Computed values

Calculations on BaH6IrLi (F-43m) with DFT-r2SCAN yield an E_f of -0.49 eV atom⁻¹.
Calculations on orthorhombic zinc monoarsenide with r²SCANh yield an E_f of -0.22 eV atom⁻¹.
With DFT-r2SCAN, we obtain for TaSi2 (I4/mmm) an E_f of -0.38 eV atom⁻¹. As measured, TaSi2 (hexagonal, P6222) has a formation enthalpy of -28.5 kcal/mol, or -0.412 eV/atom (298 K).
With DFT-r2SCAN, we obtain for AgSnYb (P-6m2) an E_f of -0.58 eV atom⁻¹.
Calculations on Ca3In2P4 (Pnnm) with DFT-r2SCAN yield an E_f of -1.02 eV atom⁻¹.
With DFT-r2SCAN, we obtain for C2O6PbSr (Pm) an E_f of -1.96 eV atom⁻¹.
Calculations on Br2HgLi2O (Cmc21) with r²SCAN+rVV10 yield an E_f of -1.34 eV atom⁻¹.
With r²SCAN+rVV10, we obtain for ClIn2NO (R-3m) an E_f of -1.03 eV atom⁻¹.
Calculations on NeTe2 (Pmmm) with optB86b-vdW yield an E_f of 0.18 eV atom⁻¹.
With DFT-PBE, we obtain for potassium chloropalladite (P4/mmm) an E_f of -1.43 eV atom⁻¹. When it is measured, the formation enthalpy is -259 kcal/mol.
Calculations on CFLaY (P-3m1) with DFT-r2SCAN yield an E_f of -1.74 eV atom⁻¹.
With DFT-r2SCAN, we obtain for AcAg3Cu2 (P6/mmm) an E_f of -0.11 eV atom⁻¹.